Computed values

| Formula | Symmetry | Theory | Result |
|---|---|---|---|
| VTi2B2 | P4/mbm | r²SCAN | average Bader volume per Ti atom 9.4 Å³; average Bader volume per V atom 12.7 Å³; average Bader volume per B atom 12.4 Å³ |
| CsKSnS3 | C2/m | r2SCAN+rVV10 | electron effective mass 0.95 m₀ |
| Cr2CoIr8 | C2/m | r²SCAN | Cr-projected spin moment magnitude from a calculation with spin-orbit coupling 2.38 μ_B; Co-projected spin moment magnitude from a calculation with spin-orbit coupling 2.00 μ_B |
| Ga2MnSrGe | P4/mmm | r²SCAN | lightness in the CIE L*a*b* color space 76; redness (a*) 3; CIELAB yellow-blue coordinate b* -1; C*_ab 3 |
| In2BaP2 | P2/m | r2SCAN + SOC | valence-band spin splitting 0.00 meV; VB spin-splitting coefficient α 0.00 eV Å; conduction band spin-splitting energy 0.00 meV; spin-splitting parameter α of the conduction band 0.00 eV Å |
| Ir3Ta2B5 | Imm2 | r²SCAN | density of states at the Fermi level with spin-orbit coupling 0.26 per eV per atom; cohesive energy per atom with spin-orbit coupling (SOC) 7.04 eV/atom |
| BiPbCsCl6 | P312 | r2SCAN+rVV10 | convex hull distance ΔE_hull 67 meV atom⁻¹; energy of cohesion 3.13 eV/atom; density ρ 3.76 g/cc; heat of formation with spin-orbit effects included -1.454 eV/atom |
| ZnAu2Hf | P4/mmm | r²SCAN | local magnetic moment on Hf 0.37 μ_B |